{"formula": "InGaGe", "sg": "P63/mmc, #194", "xc": "PBEsol", "frequency of the lowest Γ-point optical mode (negative values denote imaginary frequencies) [cm-1]": -86.66}
{"formula": "NbRu2Pt", "sg": "Fm-3m, #225", "xc": "RPBE", "frequency of the lowest Γ-point optical mode (negative values denote imaginary frequencies) [cm-1]": 97.10}
{"formula": "TiHfCSi", "sg": "R3m, #160", "xc": "PBEsol", "frequency of the lowest Γ-point optical mode (negative values denote imaginary frequencies) [cm-1]": 166.5}
{"formula": "ordered Ge0.5Si0.5O2", "sg": "Cmmm, #65", "case": "+2% uniaxial deformation along [100]", "xc": "PBE", "frequency of the lowest Γ-point optical mode (negative values denote imaginary frequencies) [cm-1]": 188.5, "average electronic part of the relative permittivity": 3.963}
{"formula": "Co2AlSb", "sg": "Pmn21, #31", "xc": "MACE-MPA-0 (machine-learned potential)", "frequency of the lowest Γ-point optical mode (negative values denote imaginary frequencies) [cm-1]": 90.27}
{"formula": "D022 tantalum trialuminide", "xc": "PBE", "frequency of the lowest Γ-point optical mode (negative values denote imaginary frequencies) [cm-1]": 156.4}
{"formula": "TiSiO4 (titanium orthosilicate)", "sg": "Cmmm, #65", "xc": "revPBE", "frequency of the lowest Γ-point optical mode (negative values denote imaginary frequencies) [cm-1]": -42.47}
{"formula": "CdHgS2", "sg": "P3m1", "case": "-1.2% biaxial strain in the (10-10) plane", "xc": "PBE", "frequency of the lowest Γ-point optical mode (negative values denote imaginary frequencies) [cm-1]": 35.37}
{"formula": "BaLiAgGeSe4", "sg": "I-4, #82", "xc": "PBEsol", "frequency of the lowest Γ-point optical mode (negative values denote imaginary frequencies) [cm-1]": 38.12}
{"formula": "K2PtC2", "sg": "P-3m1", "xc": "r²SCAN", "frequency of the lowest Γ-point optical mode (negative values denote imaginary frequencies) [cm-1]": 56.89}
{"formula": "ordered Hf0.5Zr0.5", "sg": "P-6m2, #187", "case": "+3% (0001) biaxial strain", "xc": "PBE", "frequency of the lowest Γ-point optical mode (negative values denote imaginary frequencies) [cm-1]": 85.82}
{"formula": "ordered Sc0.25In0.25Al0.5N", "sg": "I-4, #82", "case": "-3% (001) biaxial strain", "xc": "PBEsol", "frequency of the lowest Γ-point optical mode (negative values denote imaginary frequencies) [cm-1]": 174.0, "average electronic part of the relative permittivity": 5.981, "long-wavelength index of refraction (isotropic average)": 2.446, "birefringence n∥ − n⊥ relative to the optic axis": -0.047}